Computed values

crystal	system	method	remark	result
gallium nitride	fluorine–indium defect pair (F_i–In_Ga), charge -1, Cs symmetry, local vibrational mode: the 3rd highest of 7 found about its light atoms, mostly of atoms other than the defect's F	DFT (r2SCAN)	further local modes may be missing	isotope shift of the harmonic wavenumber (¹⁵N in place of ¹⁴N at an N 2.32 Å from the defect's F) -20.3 cm-1
aluminum nitride	nitrogen–scandium defect pair (N_i–Sc_Al), charge +2, C1 but nearly Cs symmetry, local vibrational mode: the only one, mainly a stretch of N-N	DFT (r2SCAN)	-	isotope shift of the harmonic wavenumber (¹⁵N in place of ¹⁴N at the defect's N) -30.9 cm-1; isotope shift of the harmonic wavenumber (¹⁵N in place of ¹⁴N at an N 1.19 Å from the defect's N) -30.5 cm-1